Calculated properties

1. single Bi_ad on clean NiSi(010) (standard Pnma setting, b shorter than a and c): transition-state theory on r2SCAN+rVV10 (remark: this method missed its lab check on barriers; the thin slab distorts; the surface is metastable, as it has a lower form) adatom hop rate per path along the second-easiest diffusion direction at 25 °C 6.9 s⁻¹, adatom hop rate per path along the second-easiest diffusion direction at 100 °C 1300 s⁻¹, adatom hop rate per path along the second-easiest diffusion direction at 250 °C 520000 s⁻¹, adatom hop rate per path along the second-easiest diffusion direction at 400 °C 1.4e+07 s⁻¹
2. single Mg adatom on uncoated GaAs(110): transition-state theory on r2SCAN+rVV10 (remark: this method missed its lab check on barriers; a lower route may have been missed) adatom hop rate per path along the second-easiest diffusion direction at 25 °C 8e-09 s⁻¹, adatom hop rate per path along the second-easiest diffusion direction at 100 °C 0.00012 s⁻¹, adatom hop rate per path along the second-easiest diffusion direction at 250 °C 7.1 s⁻¹, adatom hop rate per path along the second-easiest diffusion direction at 400 °C 3100 s⁻¹
3. single B atom adsorbed on Mo(211): transition-state theory on PBEsol with r2SCAN+rVV10's prefactor (remark: the same calculation in r2SCAN+rVV10 missed its lab check on barriers; the saddle lies beneath the surface; the prefactor is assumed, and may be tenfold off) adatom hop rate per path along the second-easiest diffusion direction at 25 °C 1.5e-19 s⁻¹, adatom hop rate per path along the second-easiest diffusion direction at 100 °C 3.7e-13 s⁻¹, adatom hop rate per path along the second-easiest diffusion direction at 250 °C 7e-06 s⁻¹, adatom hop rate per path along the second-easiest diffusion direction at 400 °C 0.077 s⁻¹
4. single Sb atom adsorbed on Cu(110): transition-state theory on r2SCAN+rVV10 (remark: this method missed its lab check on barriers) adatom hop rate per path along the second-easiest diffusion direction at 25 °C 3.2e-14 s⁻¹, adatom hop rate per path along the second-easiest diffusion direction at 100 °C 4.9e-09 s⁻¹, adatom hop rate per path along the second-easiest diffusion direction at 250 °C 0.0041 s⁻¹, adatom hop rate per path along the second-easiest diffusion direction at 400 °C 7.7 s⁻¹
5. single In adatom on uncoated AlN(10-10): transition-state theory on HSE06//r2SCAN+rVV10 with r2SCAN+rVV10's prefactor (remark: the same calculation in r2SCAN+rVV10 missed its lab check on barriers) adatom hop rate per path along the second-easiest diffusion direction at 25 °C 0.0013 s⁻¹, adatom hop rate per path along the second-easiest diffusion direction at 100 °C 1.4 s⁻¹, adatom hop rate per path along the second-easiest diffusion direction at 250 °C 4300 s⁻¹, adatom hop rate per path along the second-easiest diffusion direction at 400 °C 360000 s⁻¹
6. single S adatom on uncoated InAs(110): transition-state theory on PBEsol with r2SCAN+rVV10's prefactor (remark: the same calculation in r2SCAN+rVV10 missed its lab check on barriers) adatom hop rate per path along the second-easiest diffusion direction at 25 °C 0.0027 s⁻¹, adatom hop rate per path along the second-easiest diffusion direction at 100 °C 3.3 s⁻¹, adatom hop rate per path along the second-easiest diffusion direction at 250 °C 11000 s⁻¹, adatom hop rate per path along the second-easiest diffusion direction at 400 °C 970000 s⁻¹
7. single Mn atom adsorbed on Al(110): transition-state theory on r2SCAN+rVV10 (remark: this method missed its lab check on barriers; the adatom is metastable, as it's lower once it enters or rearranges the surface) adatom hop rate per path along the second-easiest diffusion direction at 25 °C 1e-08 s⁻¹, adatom hop rate per path along the second-easiest diffusion direction at 100 °C 0.00014 s⁻¹, adatom hop rate per path along the second-easiest diffusion direction at 250 °C 8.0 s⁻¹, adatom hop rate per path along the second-easiest diffusion direction at 400 °C 3400 s⁻¹
8. single Os atom adsorbed on Rh(110): transition-state theory on r2SCAN+rVV10 with PBEsol's prefactor (remark: this method missed its lab check on barriers; functionals disagree on its spin; the slab's magnetism may be an artefact) adatom hop rate per path along the second-easiest diffusion direction at 25 °C 1.7e-21 s⁻¹, adatom hop rate per path along the second-easiest diffusion direction at 100 °C 7e-15 s⁻¹, adatom hop rate per path along the second-easiest diffusion direction at 250 °C 2.5e-07 s⁻¹, adatom hop rate per path along the second-easiest diffusion direction at 400 °C 0.0038 s⁻¹